A neutral La-on-Fe antisite in La2FeAlO6 (R-3) (40-atom cell) was studied in r²SCAN (remark: not the ground state), where its net spin magnetic moment per cell equals 15 μ_B and its maximum local spin moment equals 4.023 μ_B.

P replacing Sn in Sn2TiO4 (P4_2/mbc) (1 of 8 replaced) was studied in r²SCAN (remark: doubtful: the cells may be in different spin or electronic states, so their differences needn't come from the stated change), where its net spin magnetic moment per cell equals 0.333 μ_B and its maximum local spin moment equals 0.154 μ_B.